Computed values

According to DFT (LDA), a rhombohedral-stacked MoS2 bilayer in the AbA BcB configuration (registry given bottom first, anions in caps, symmetric dual-gate FET doping, electronic T = 300 K, frozen ions) (remark: not checked against measurements; rough if the carriers fill a light pocket) has a Fermi level minus the valence band maximum with 3×10¹³ holes per cm² of -70 meV, a Fermi level minus the valence band maximum with 1×10¹³ holes per cm² of -9 meV, a Fermi level minus the valence band maximum with 0.3×10¹³ holes per cm² of 31 meV, a Fermi level minus the conduction band minimum with 0.3×10¹³ electrons per cm² of -75 meV, a Fermi level minus the conduction band minimum with 1×10¹³ electrons per cm² of -42 meV and a Fermi level minus the conduction band minimum with 3×10¹³ electrons per cm² of -8 meV. At the rev-vdW-DF2 level, an antiparallel bilayer of SnS2 in AbC AcB stacking (sites lettered from the bottom, anions in capitals, doped by two symmetric gates, carriers at 300 K, atoms held fixed) (remark: not checked against measurements; rough if the carriers fill a light pocket) shows a Fermi level minus the valence band maximum with 3×10¹³ holes per cm² of 20 meV, a Fermi level minus the valence band maximum with 1×10¹³ holes per cm² of 50 meV, a Fermi level minus the valence band maximum with 0.3×10¹³ holes per cm² of 82 meV, a Fermi level minus the conduction band minimum with 0.3×10¹³ electrons per cm² of -39 meV, a Fermi level minus the conduction band minimum with 1×10¹³ electrons per cm² of 0 meV and a Fermi level minus the conduction band minimum with 3×10¹³ electrons per cm² of 53 meV.